* PdCo3Ge2Si2 (Pm): revPBE density of states within about 0.2 eV of the Fermi level 0.481 states/eV per atom